First-principles data

formula	symmetry	theory	result
Br1 O3 Sc1 Sr2	P4/nmm, tetragonal	r²SCAN+rVV10	electron DOS effective mass 0.63 m0; effective density of states in the conduction band at 300 K 1.3e+19 per cm³; energy offset of the second conduction band from the first 0.10 eV; mh* 1.8 m0; density of states effective mass of holes 3.7 m0; valence band effective density of states Nv at 300 K 1.8e+20 per cm³
Li3 Np1 Sc2 Se6	C2/m, monoclinic	r²SCAN	electron DOS effective mass 1.1 m0; effective density of states in the conduction band at 300 K 3e+19 per cm³; energy offset of the next same-spin conduction band 0.01 eV; mh* 3.4 m0; density of states effective mass of holes 3.0 m0; valence band effective density of states Nv at 300 K 1.3e+20 per cm³
F6 Ga1 In2 Li1	Fm-3m, cubic	r²SCAN	electron DOS effective mass 1.2 m0; effective density of states in the conduction band at 300 K 3.2e+19 per cm³; energy offset of the second conduction band from the first 1.21 eV; mh* 1.7 m0; density of states effective mass of holes 3.8 m0; valence band effective density of states Nv at 300 K 1.9e+20 per cm³
C29H20CoN2O3P	C2, monoclinic	r²SCAN+rVV10	electron DOS effective mass 12 m0; effective density of states in the conduction band at 300 K 1e+21 per cm³; energy offset of the second conduction band from the first 0.23 eV; density of states effective mass of holes 14 m0; valence band effective density of states Nv at 300 K 1.3e+21 per cm³; ΔE(VB1–VB2) 0.12 eV
Cr1 F4 Fr1	P-62m, hexagonal	r²SCAN+U	electron DOS effective mass 4.2 m0; effective density of states in the conduction band at 300 K 2.2e+20 per cm³; energy offset of the next same-spin conduction band 0.09 eV; density of states effective mass of holes 20 m0; valence band effective density of states Nv at 300 K 2.3e+21 per cm³; VB1–VB2 splitting in the spin channel of the VBM 0.08 eV
Bi3InTe6	Cmc21	r²SCAN+rVV10	electron DOS effective mass 0.47 m0; effective density of states in the conduction band at 300 K 8e+18 per cm³; energy offset of the second conduction band from the first 0.08 eV; mh* 0.53 m0; density of states effective mass of holes 1.4 m0; valence band effective density of states Nv at 300 K 4.2e+19 per cm³
Sr4PdO6	R-3c	r²SCAN	electron DOS effective mass 6.4 m0; effective density of states in the conduction band at 300 K 4e+20 per cm³; energy offset of the second conduction band from the first 0.00 eV; mh* 2.0 m0; density of states effective mass of holes 2.0 m0; valence band effective density of states Nv at 300 K 6.9e+19 per cm³
B2 Br8 K1 Tl1	R-3, rhombohedral	r²SCAN+rVV10	electron DOS effective mass 4.8 m0; effective density of states in the conduction band at 300 K 2.7e+20 per cm³; energy offset of the second conduction band from the first 0.16 eV; mh* 5.4 m0; density of states effective mass of holes 9.6 m0; valence band effective density of states Nv at 300 K 7.5e+20 per cm³
C12H6N2O4Pb	Pmn21	r²SCAN+rVV10	electron DOS effective mass 2.0 m0; effective density of states in the conduction band at 300 K 6.8e+19 per cm³; energy offset of the second conduction band from the first 0.07 eV; mh* 2.2 m0; density of states effective mass of holes 2.2 m0; valence band effective density of states Nv at 300 K 8.3e+19 per cm³
Ag2 O12 Te3 Ti1	C2/m, monoclinic	r²SCAN	electron DOS effective mass 0.48 m0; effective density of states in the conduction band at 300 K 8.5e+18 per cm³; energy offset of the second conduction band from the first 1.33 eV; mh* 2.0 m0; density of states effective mass of holes 3.3 m0; valence band effective density of states Nv at 300 K 1.5e+20 per cm³
Cu1 Ge2 Nd2 O8	Cm, monoclinic	r²SCAN	electron DOS effective mass 14 m0; effective density of states in the conduction band at 300 K 1.3e+21 per cm³; energy offset of the next same-spin conduction band 1.74 eV; mh* 12 m0; density of states effective mass of holes 10 m0; valence band effective density of states Nv at 300 K 8.4e+20 per cm³
F6 In2 Zr1	P-3m1, trigonal	r²SCAN+rVV10	electron DOS effective mass 1.1 m0; effective density of states in the conduction band at 300 K 3e+19 per cm³; energy offset of the second conduction band from the first 1.57 eV; mh* 0.34 m0; density of states effective mass of holes 0.72 m0; valence band effective density of states Nv at 300 K 1.5e+19 per cm³
Ba1 Ni1 Sc1 Se3	P-1, triclinic	r²SCAN+rVV10	electron DOS effective mass 4.2 m0; effective density of states in the conduction band at 300 K 2.2e+20 per cm³; energy offset of the next same-spin conduction band 0.01 eV; mh* 1.2 m0; density of states effective mass of holes 2.2 m0; valence band effective density of states Nv at 300 K 8.4e+19 per cm³
Cs2 F8 K1 Pb1	P2/m, monoclinic	r²SCAN	electron DOS effective mass 16 m0; effective density of states in the conduction band at 300 K 1.7e+21 per cm³; energy offset of the next same-spin conduction band 1.91 eV; separation between the spin-up and spin-down conduction band minima 1.91 eV; mh* 12 m0; density of states effective mass of holes 6.4 m0
As1 Be1 Na1	P6_3/mmc, hexagonal	r²SCAN	electron DOS effective mass 2.3 m0; effective density of states in the conduction band at 300 K 8.6e+19 per cm³; energy offset of the second conduction band from the first 0.42 eV; mh* 0.51 m0; density of states effective mass of holes 1.4 m0; valence band effective density of states Nv at 300 K 4.3e+19 per cm³
Cs2 Se4 Sr1 U1	P2/m, monoclinic	r²SCAN+rVV10	electron DOS effective mass 5.1 m0; effective density of states in the conduction band at 300 K 2.9e+20 per cm³; energy offset of the next same-spin conduction band 0.19 eV; mh* 2.1 m0; density of states effective mass of holes 4.7 m0; valence band effective density of states Nv at 300 K 2.5e+20 per cm³